Computed values

Formula & Symmetry & Case & Method & Remark & Calculated lowest direct bandgap [eV] & experiment \\
\hline
cadmoselite (cadmium selenide) & - & - & revTPSS & - & 0.813 & band gap 1.8 eV (295 K) \\
AlBAs2 & R3m & (11-20) surface, 9.3 Å film & PBE & - & 0.873 & - \\
zircon-type hafnium silicate & - & (110) slab, 4.7 Å film & GLLB-SC & - & 7.769 & - \\
PbAs2O6 & P-31m, #162 & (11-20) slab, 7.5 Å film & HSE06 & - & 4.375 & - \\
CsGeBr2Cl & Cm & - & r²SCAN & - & 1.622 & - \\
gallium phosphide (GaP) & - & (110) film, about 10 Å thick & r²SCAN & - & 1.934 & - \\
In2SnSiO7 & Cm, #8 & (010) slab, 13.3 Å film & PBE & - & 1.992 & - \\
HgZnS2 & R3m & (11-20) surface, 5.9 Å film & PBE & - & 1.809 & - \\
zirconium silicate (ZrSiO4) & F-43m, #216 & - & HSE06@PBE & - & 6.459 & - \\
Li3Al2GaO6 & C2/m, #12 & - & HSE06@PBE & - & 7.389 & - \\
GeSi2N4 & P2_1/m, #11 & (010) slab, 4.4 Å film & LDA & - & 0.698 & - \\
monoclinic InGaO3 & C2/m, #12 & (100) slab, 19.0 Å film & HSE06@PBE & doubtful: differences from other cells or methods may come from unequal k-meshes, smearings or other settings & 3.360 & bulk InGaO3 (β-Ga2O3 type, C2/m): band gap 3.3 eV (approximate) \\
rutile tin dioxide & - & (001) slab, 8.0 Å film & PBEsol & - & 0.571 & bulk SnO2 (rutile, P42/mnm): band gap 3.5 eV \\
ordered Mg0.5Cd0.25Zn0.25O & P3m1, #156 & (11-20) slab, 8.3 Å film & PBEsol & - & 1.606 & - \\
ordered Mg0.2Zn0.8S & - & (11-20) film, about 8 Å thick (on the ordered crystal's own axes) & HSE06@PBE & - & 3.742 & - \\
Ga2O3 & - & (100) film, about 12 Å thick & HSE06@PBE & - & 3.968 & - \\